## Ru7Al2 (P-3m1), at the lattice parameters of Fe7Al2
r²SCAN results
remark: doubtful
min. optical phonon freq. at Γ (imag. as negative): 110.6 1/cm

## LaHf2NbO8 (I-4)
GGA-PBEsol results
remark: doubtful
m_e*: 1.83 m₀

## MoAl (P4/nmm)
GGA-PBEsol results
average volume per atom: 15.1 A^3/atom

## Zr6InSi (Pm-3)
rSCAN results
average volume per atom: 21.3 A^3/atom

## InGa3AlAs2Sb3 (Cm), at 6 GPa
HSE results
average volume per atom: 25.2 A^3/atom

## Rb2MgZn2Se4 (C2/m)
r²SCAN results
a-axis lattice constant: 15.75 Å
unit-cell parameter b: 4.020 Å
c-axis lattice parameter: 7.934 Å
mass density: 4.460 g/cc
avg. NN distance r_NN: 2.703 Å
∠(a, c) of the conventional cell: 108.0 deg

## Ti3Ir2ZnGaAl2 (Amm2)
GAM results
formation energy per atom: -0.52 eV per atom

## Mg3Cu2 (P-3m1), on the lattice of Mg3Zn2
HSEsol+SOC results
computed band gap: 0.00 eV

## CsCu3S2 (C2/m), at the lattice parameters of TlCu3S2
r²SCAN results
min. optical phonon freq. at Γ (imag. as negative): 22.53 1/cm

## Ge3Te (P4/mmm)
RPA@r2SCAN results
formation energy per atom: 0.32 eV per atom

## RhAlBr6 (C2)
SevenNet-0+D3(BJ) (machine-learned potential) results
average volume per atom: 26.8 A^3/atom

## Sc3Cu4Si2 (P-62m)
LDA results
DOS near E_F (about ±0.2 eV): 0.568 states/eV per atom

## TlHI2 (C2/c)
TASK results
directional harmonic mean hole mass ⟨1/m_h*⟩⁻¹: 0.933 m₀

## Nb4Pt (C2/m)
HSE results
formation energy per atom: -0.29 eV per atom

## Si4GeSn3 (Pmm2)
GFN1-xTB (tight binding) results
Debye temperature derived from elastic moduli: 271.2 K

## MgAgAs-type LuNiSb
MGGAC results
computed band gap: 0.26 eV